Computed values

Within r2SCAN ΔSCF on r2SCAN+rVV10 geometries, a surface Zr atom (bonded to 6 O, and to S of the adsorbate; 1.8 Å below the adsorbate-free surface's top heavy atom; one of 2 alike) beside reacted H2S (split into SH (on Zr) and H (on O)) on hydroxyl-covered monoclinic ZrO$_2$($\bar{1}$11) with a bridging OH density of 4.5 × 10¹⁴ cm⁻² (surface concentration Γ = 0.75 nm⁻²) (remark: its lab check passed, but had no case like this; its calibration, in a metal, may not carry over; other products may be lower; less sure for a transition metal in a compound) is found to have a Zr 3d5/2 core-electron binding energy (CEBE) from the adsorbate-free substrate's vacuum level on a scale anchored to one measured line of 186.09 eV.